Q: What does perturbation theory (r2SCAN) give for Tl2SrPbSi2Te6 [P-31c, No. 163] (temperature: 600, bands: hse06, carriers: electrons, doping: 19)?
A: The ε_inf specified in the AMSET settings is 8.9.